DFT results

Within r²SCAN+U, Ni(HF2)3 (No. 2) (remark: the magnetic order is undecided) is found to have a net magnetic moment μ of 0.00 μ_B/atom.
Na3Ga3Te2O12 (No. 230) was studied in PBEsol, where its net magnetic moment μ equals 0.00 μ_B/atom.
V14N15 (No. 187) was studied in PBEsol, where its net magnetic moment μ equals 0.00 μ_B/atom.
KAcMnWO6 (No. 7) was studied in HSE06, where its net magnetic moment μ equals 0.00 μ_B/atom.